Simulation summary

Al2Si2O7 (C2/c), Al on Si's site | r2SCAN with HSE06 band edges | (0/−) defect level above the top of the valence band: 1.66 eV | (0/−) defect level below the bottom of the conduction band: 5.53 eV
BiAl2S4 (P4/nnc), F on S's site | r2SCAN with HSE06 band edges | (+/0) defect level above the top of the valence band: 2.33 eV | (+/0) defect level below the bottom of the conduction band: 1.04 eV | (0/−) defect level above the top of the valence band: 2.37 eV | (0/−) defect level below the bottom of the conduction band: 1.00 eV
BeSeO3·H2O (P212121), Cl on O's site, site 4a at 0.23 0.42 0.14 | r2SCAN with HSE06 band edges (remark: further charges may be stable) | (+/−) defect level above the top of the valence band: 3.59 eV | (+/−) defect level below the bottom of the conduction band: 2.99 eV
MgAs4 (P4_12_12), point defect v_As, Wyckoff site 8b, x = 0.02, y = 0.9, z = 0.13 | DD-RSH-CAM (remark: further charges may be stable) | (+/−) defect level above the top of the valence band: 0.96 eV | (+/−) defect level below the bottom of the conduction band: 0.51 eV
Sr2MgAs2 (Cmc2_1), point defect La_Sr, position 4a, x/a = 0, y/b = 0.04, z/c = 0 | DD-RSH-CAM (remark: further charges may be stable) | (+/0) defect level above the top of the valence band: 2.00 eV | (+/0) defect level below the bottom of the conduction band: 0.04 eV
ferroelectric orthorhombic hafnium(IV) oxide, point defect W_Hf | HSE (remark: some electrons of W_Hf(-4) may be the host's own; some electrons of W_Hf(-6) may be the host's own; W_Hf(-6) may not be converged; the host may rearrange around W_Hf(-6)) | (4−/6−) defect level above the top of the valence band: 5.81 eV | (4−/6−) defect level below the bottom of the conduction band: 0.28 eV
ordered Cd0.8Zn0.2Te (R3m), point defect Li_Zn | DD-RSH-CAM (remark: further charges may be stable) | (+/−) defect level above the top of the valence band: 0.11 eV | (+/−) defect level below the bottom of the conduction band: 1.87 eV
m-zirconium(IV) oxide, nearest-neighbor Al_Zr–N_O pair | r²SCAN (remark: Al_Zr–N_O(+6) has rearranged away from the named sites; Al_Zr–N_O(+6) may not be converged; Al_Zr–N_O(+4) has rearranged away from the named sites) | (6+/4+) defect level above the top of the valence band: 0.02 eV
MgAl2TiO6 (R3), point defect Sc_Mg | HSE (remark: further charges may be stable) | (+/0) defect level above the top of the valence band: 4.23 eV | (+/0) defect level below the bottom of the conduction band: 1.01 eV
ScInS2 (R-3m), F on S's site | r2SCAN with HSE06 band edges | (+/0) defect level above the top of the valence band: 0.83 eV | (+/0) defect level below the bottom of the conduction band: 0.00 eV
wurtzite AlN (P63mc), interstitial Fe | HSE | (3+/2+) defect level above the top of the valence band: 0.14 eV | (3+/2+) defect level below the bottom of the conduction band: 5.46 eV | (2+/+) defect level above the top of the valence band: 2.08 eV | (2+/+) defect level below the bottom of the conduction band: 3.52 eV | (+/0) defect level above the top of the valence band: 4.08 eV | (+/0) defect level below the bottom of the conduction band: 1.52 eV
CaCuAs (P6_3/mmc), point defect Cu_i | r2SCAN with HSE06 band edges | (+/−) defect level above the top of the valence band: 0.14 eV | (+/−) defect level below the bottom of the conduction band: 0.38 eV
theta-Al2O3 (C2/m), Si on Al's site next to interstitial H | PBE0 | (2+/0) defect level above the top of the valence band: 4.00 eV
Ca4PdN2 (Cmcm), point defect v_Ca, Wyck. 8f, x/a = 0, y/b = 0.26, z/c = 0.6 | r2SCAN with HSE06 band edges (remark: further charges may be stable) | (+/0) defect level above the top of the valence band: 0.29 eV | (+/0) defect level below the bottom of the conduction band: 0.47 eV | (0/−) defect level above the top of the valence band: 0.67 eV | (0/−) defect level below the bottom of the conduction band: 0.09 eV
Sb2S3 (C2/m), Mg on Sb's site, site 4i at 0.25 0 0.68 | DD-RSH-CAM (remark: further charges may be stable) | (+/−) defect level above the top of the valence band: 0.21 eV | (+/−) defect level below the bottom of the conduction band: 1.63 eV
AgInTe2 (I-42d), interstitial Ag | r2SCAN+rVV10 with HSE06 band edges | (+/0) defect level above the top of the valence band: 0.98 eV | (+/0) defect level below the bottom of the conduction band: 0.01 eV
rutile tin(IV) oxide, nearest-neighbor Al_Sn–Ta_Sn pair | PBE0 | (+/0) defect level above the top of the valence band: 0.77 eV
SbAs3Se6 (P2_1/m), point defect v_Sb | HSE (remark: further charges may be stable) | (+/3−) defect level above the top of the valence band: 0.37 eV | (+/3−) defect level below the bottom of the conduction band: 0.57 eV
lithium antimony hexafluoride (R-3), point defect v_Li | r2SCAN with HSE06 band edges (remark: further charges may be stable) | (0/−) defect level above the top of the valence band: 2.87 eV | (0/−) defect level below the bottom of the conduction band: 4.90 eV
BaB2Se4 (Cccm), N on Se's site, site 8l at 0.25 0.89 0 | r2SCAN+rVV10 with HSE06 band edges | (0/−) defect level above the top of the valence band: 0.96 eV | (0/−) defect level below the bottom of the conduction band: 1.58 eV
CuZn3InS5 (P1), point defect v_Cu, position 1a, x/a = 0, y/b = 0, z/c = 0 | DD-RSH-CAM | (0/−) defect level above the top of the valence band: 1.21 eV | (0/−) defect level below the bottom of the conduction band: 1.68 eV
CaV2O6 (C2/m), interstitial V | HSE | (0/−) defect level above the top of the valence band: 3.19 eV | (0/−) defect level below the bottom of the conduction band: 1.31 eV
MgCuP (Pnma), Mg vacancy | r2SCAN with HSE06 band edges | (0/−) defect level above the top of the valence band: 0.01 eV | (0/−) defect level below the bottom of the conduction band: 0.48 eV | (−/2−) defect level above the top of the valence band: 0.05 eV | (−/2−) defect level below the bottom of the conduction band: 0.45 eV
Ca3InP3 (Pnma), point defect P_i | r2SCAN with HSE06 band edges (remark: further charges may be stable) | (3+/2+) defect level above the top of the valence band: 0.24 eV | (3+/2+) defect level below the bottom of the conduction band: 1.43 eV | (2+/+) defect level above the top of the valence band: 0.26 eV | (2+/+) defect level below the bottom of the conduction band: 1.42 eV | (+/0) defect level above the top of the valence band: 0.64 eV | (+/0) defect level below the bottom of the conduction band: 1.03 eV
CdSiAsP (I2_12_12_1), point defect v_Si | r2SCAN with HSE06 band edges (remark: further charges may be stable) | (2+/+) defect level above the top of the valence band: 0.47 eV | (2+/+) defect level below the bottom of the conduction band: 1.38 eV | (+/0) defect level above the top of the valence band: 0.47 eV | (+/0) defect level below the bottom of the conduction band: 1.38 eV | (0/3−) defect level above the top of the valence band: 1.40 eV | (0/3−) defect level below the bottom of the conduction band: 0.45 eV
Th2Se5 (Pbcn), point defect Sb_Se, 8d: 0.13, 0.39, 0.12 | DD-RSH-CAM | (0/−) defect level above the top of the valence band: 0.00 eV | (0/−) defect level below the bottom of the conduction band: 1.27 eV
orthorhombic dibismuth triselenide, point defect Pb_Bi, Wyckoff 4c, x = 0.01, y = 0.25, z = 0.17 | HSE | (+/−) defect level above the top of the valence band: 0.52 eV | (+/−) defect level below the bottom of the conduction band: 1.01 eV
3R-WS2 (R3m), Ta on W's site | r2SCAN+rVV10 with HSE06 band edges | (0/−) defect level above the top of the valence band: 0.09 eV | (0/−) defect level below the bottom of the conduction band: 1.51 eV
ordered Mg0.5Zn0.5Se (P-4m2), point defect Al_Zn | HSE (remark: further charges may be stable) | (+/0) defect level above the top of the valence band: 2.90 eV | (+/0) defect level below the bottom of the conduction band: 0.04 eV
Ba2LaTaO6 (C2/m), point defect F_O, atomic position 4i: 0.27, 0, 0.2 | HSE (remark: further charges may be stable) | (+/0) defect level above the top of the valence band: 5.10 eV | (+/0) defect level below the bottom of the conduction band: 0.00 eV
SrZnPF (P4/nmm), point defect Pr_Sr | HSE (remark: further charges may be stable; 4f levels left out) | (+/0) defect level above the top of the valence band: 1.70 eV | (+/0) defect level below the bottom of the conduction band: 0.02 eV
CsK2Ho(PO4)2 (P-3m1), K vacancy | r2SCAN with HSE06 band edges (remark: further charges may be stable; 4f levels left out) | (0/−) defect level above the top of the valence band: 1.61 eV | (0/−) defect level below the bottom of the conduction band: 5.19 eV